Computed values

InGaTi5Sb7 (R3m); r2SCAN; total magnetic moment per atom: 0.19 μB/atom
Pd6NiAg (P4/mmm), +1% uniaxial strain along [001], other dimensions held; WC (remark: doubtful); total magnetic moment per atom: 0.17 μB/atom
Zr5Al4 (P6_3/mcm); MVS; electronic DOS in a window of about ±0.4 eV centered on the Fermi energy: 0.716 states/eV per atom
TiMnCoGa (F-43m); MACE-MPA-0 (machine-learned potential); K_0: 146 GPa
Ir2CoAl4 (P4/mmm); PBEsol; electronic DOS in a window of about ±0.2 eV centered on the Fermi energy: 0.423 states/eV per atom; spin polarization near E_F: 26.01 %; G_Hill: 66.42 GPa; Young's modulus (Voigt–Reuss–Hill average): 177.4 GPa; elastic constant C11: 293.3 GPa; elastic constant C12: 86.11 GPa
Fe4Ti3Si (Im-3m), at 10 GPa; r2SCAN; V/N: 11.5 Å³/atom
La5CoSn (P4/mmm), -3.6% (001) biaxial strain, out-of-plane dimension fixed; r2SCAN; reflectivity at 589 nm: 60.27 %; refractive index at 589 nm: 2.778; extinction coefficient κ (λ = 589 nm): 3.700; refractive index at 193 nm: 0.963; extinction coefficient κ (λ = 193 nm): 2.149
Au3Ga (Pnma); PBEsol; ρ: 15.66 g cm⁻³; avg. NN distance r_NN: 2.618 Å; a-axis lattice constant: 5.368 Å; unit-cell edge length b: 7.572 Å; cell parameter along the c axis: 6.893 Å; minimum nearest-neighbour distance for Au: 2.613 Å
Rb2InBiBr6 (Fm-3m); WC; calculated direct band gap: 0.308 eV
Co2GaGe (Fm-3m); BEEF-vdW; total magnetic moment per atom: 0.31 μB/atom
Cu3AgPb2Te6 (P1), uniaxial strain ∥ [001]: +1.5%; LDA; electronic DOS in a window of about ±0.4 eV centered on the Fermi energy: 0.535 states/eV per atom
VSiC2 (P3m1); PBEsol; V/N: 10.8 Å³/atom
ZrWSe4 (P2/m); r2SCAN+rVV10; Zr-site bond length averaged over the 6 nearest neighbours: 2.661 Å
TiZnGa2 (P4/mmm); r2SCAN; calculated band gap: 0.00 eV
CoNi3Al2 (P4mm); PBEsol; electronic DOS in a window of about ±0.2 eV centered on the Fermi energy: 1.027 states/eV per atom; spin polarization near E_F: -34.77 %; largest atomic spin magnetic moment: 0.533 μB
perovskite SrBiO3, -1.5% (010) biaxial strain; M06-HF; strong-absorption edge at α = 10 × 10⁴ cm⁻¹: 7.598 eV; reflectivity at 589 nm: 9.658 %; refractive index at 589 nm: 1.902; extinction coefficient κ (λ = 589 nm): 0.000; refractive index at 193 nm: 2.242; extinction coefficient κ (λ = 193 nm): 0.000
Ni3Pb (Pm-3m); AM05; reflectivity at 589 nm: 63.99 %; refractive index at 589 nm: 1.961; extinction coefficient κ (λ = 589 nm): 3.607; refractive index at 193 nm: 1.380; extinction coefficient κ (λ = 193 nm): 1.965
CuTiS3 (P2_1/m); r2SCAN+rVV10; electronic DOS in a window of about ±0.2 eV centered on the Fermi energy: 0.336 states/eV per atom
LaLiCdAs2 (P3m1), -1.5% (0001) biaxial strain; WC; directionally averaged hole effective mass (harmonic mean): 0.230 m₀
Ge4Si5C3 (Pm), at 12 GPa; r2SCAN; a-axis lattice constant: 5.999 Å; unit-cell edge length b: 3.437 Å; cell parameter along the c axis: 8.486 Å; ρ: 4.433 g cm⁻³; avg. NN distance r_NN: 1.994 Å; shortest C–neighbor distance in the first coordination shell: 1.865 Å
LiAg2NbSe4 (P-42m); PBEsol; V/N: 28.4 Å³/atom
SnCdSeTe (P2_1/m), at the lattice parameters of SnGeSeTe; r2SCAN+rVV10; electronic DOS in a window of about ±0.2 eV centered on the Fermi energy: 0.102 states/eV per atom
Pt3Pd2Cu (P-3m1); EAM (force field); lowest zone-center optical phonon frequency (negative if imaginary): 39.96 cm-1
Fe2CoPt3 (Cmmm), at 10 GPa; PBEsol; electronic DOS in a window of about ±0.4 eV centered on the Fermi energy: 0.934 states/eV per atom; spin polarization near E_F: -37.31 %; largest atomic spin magnetic moment: 2.885 μB
magnesium hexafluorozirconate (P4/mmm); LDA; ΔH_f: -3.68 eV atom⁻¹
Ta2AuNiCu2In2 (P-4m2); HSE06; electronic DOS in a window of about ±0.2 eV centered on the Fermi energy: 0.350 states/eV per atom; G_Hill: 49.05 GPa; Young's modulus (Voigt–Reuss–Hill average): 133.8 GPa; elastic constant C11: 248.9 GPa; elastic constant C12: 93.38 GPa; elastic constant C13: 149.0 GPa
Sn2BiNbO6 (R3), uniaxial ε_[11-20] = +4.5%, ε_⊥ = 0; r2SCAN+rVV10; calculated band gap: 2.17 eV
Si2HfVN4 (R3m); r2SCAN; electronic DOS in a window of about ±0.2 eV centered on the Fermi energy: 0.327 states/eV per atom; spin polarization near E_F: 21.41 %; largest atomic spin magnetic moment: 1.801 μB
ZnHfN2 (P3m1); PET-OMAD-S+D3(BJ) (machine-learned potential); elastic constant C44: 41.05 GPa; VRH Poisson's ratio: 0.328; longitudinal sound velocity v_l (polycrystalline): 5.687 km s⁻¹; transverse elastic wave velocity in the polycrystal: 2.880 km s⁻¹; elastic-constant Debye temperature T_D: 424.5 K
ScSb2O4Cl (P4/mmm); PBEsol; V/N: 14.3 Å³/atom
ordered ZrS1.5Se0.25Te0.25 (P3m1); r2SCAN+rVV10; ΔH_f: -1.72 eV atom⁻¹
A15 Nb3Al (Pm-3n), -0.5% uniaxial strain along [001]; HISS; V/N: 17.3 Å³/atom